We ran r2SCAN-D4//ωB97X-D3(BJ) on the gas-phase dissociative electron attachment e⁻ + SiH2(NsBu2) → SiH2 + NsBu2⁻ (remark: not checked against measurements) and found that its thermodynamic threshold (T = 0 K) is 2.23 eV.
When a Ga atom (bonded to 3 O and 2 H; to 4 O without the defect; 1.69 Å from the defect) at an O vacancy holding two H (charge 0; as two H on metals; the missing O was bonded to 2 Ga and 1 Zn; nearest metals Ga at 1.7 Å, Ga at 1.9 Å, Zn at 2.0 Å, Zn at 3.8 Å and In at 3.9 Å) in amorphous form of InGaZnO₄ is calculated with r2SCAN (remark: such values missed their lab check; a learned potential made the glass), the C_Q(⁷¹Ga) is 20.2 MHz and the quadrupolar asymmetry parameter ηQ is 0.44.